Calculated properties

[HSE] cubic WMg6 (space group Fm-3m): density of states within about 0.2 eV of the Fermi energy = 0.643 states/eV per atom
[GAM] orthorhombic MoIrCo5Al (space group Amm2), ε_biax = -1.5% in the (100) plane (remark: doubtful: the average over energy may be far from the value at the Fermi level itself, and can even change the other way): density of states within about 0.2 eV of the Fermi energy = 1.369 states/eV per atom
[PBEsol+SOC] Co2PdGeSi2 (space group P4/mmm) (remark: doubtful: the result may owe much to the strain of another method's geometry): density of states within about 0.2 eV of the Fermi energy = 0.641 states/eV per atom
[LDA] orthorhombic Pb3SiC (space group Ima2): density of states within about 0.2 eV of the Fermi energy = 0.306 states/eV per atom